Computed values

## InGaZnO4 in the amorphous phase, In atom (bonded to 5 O and 1 H; to 6 O without the defect; 2.22 Å from the defect) at an O vacancy holding two H (charge +2; as one H on metal and a hydroxyl; the missing O was bonded to 3 In and 1 Ga; nearest metals In at 2.1 Å, In at 2.2 Å, Ga at 2.3 Å, In at 2.4 Å and Ga at 3.4 Å)
r2SCAN results
remark: not checked against measurements; a learned potential made the glass; without the cell's charged background, about 0.2 eV higher per unit of positive charge; with the core hole its sign may differ
initial-state In 1s binding-energy shift (relative to its element's mean in the defect-free film): 0.28 eV
initial-state In 1s binding-energy shift (relative to the same atom without the defect): 0.52 eV

## amorphous multicomponent oxide with In, Ga and Zn cations in a mole ratio of 4:2:3, In atom (bonded to 5 O; to 6 O without the defect; 2.38 Å from the defect) at an O vacancy (charge 0; the missing O was bonded to 4 In; nearest metals In at 2.2 Å, In at 2.2 Å, In at 2.4 Å, In at 2.4 Å and In at 3.1 Å)
r2SCAN results
remark: not checked against measurements; a learned potential made the glass; with the core hole its sign may differ
initial-state In 1s binding-energy shift (relative to its element's mean in the defect-free film): 0.35 eV
initial-state In 1s binding-energy shift (relative to the same atom without the defect): 0.59 eV

## amorphous In-Ga oxide (In:Ga = 3:1), In atom (bonded to 6 O; to 5 O without the defect; 3.38 Å from the defect) at an O vacancy holding one H (charge +1; as H on metal; the missing O was bonded to 3 In and 1 Ga; nearest metals Ga at 1.7 Å, In at 2.2 Å, In at 2.5 Å, Ga at 3.3 Å and In at 3.4 Å)
r2SCAN results
remark: not checked against measurements; a learned potential made the glass; without the cell's charged background, about 0.2 eV higher per unit of positive charge; with the core hole its sign may differ
initial-state In 1s binding-energy shift (relative to its element's mean in the defect-free film): 0.04 eV
initial-state In 1s binding-energy shift (relative to the same atom without the defect): 0.07 eV

## amorphous multicomponent oxide with In, Ga and Zn cations in a mole ratio of 5:1:3, In atom (bonded to 5 O; 3.89 Å from the defect) at an O vacancy (charge +2; the missing O was bonded to 4 In; nearest metals In at 2.2 Å, In at 2.4 Å, In at 2.4 Å, In at 2.4 Å and Zn at 3.6 Å)
r2SCAN results
remark: not checked against measurements; a learned potential made the glass; without the cell's charged background, about 0.2 eV higher per unit of positive charge; with the core hole its sign may differ
initial-state In 1s binding-energy shift (relative to its element's mean in the defect-free film): 0.25 eV
initial-state In 1s binding-energy shift (relative to the same atom without the defect): 0.20 eV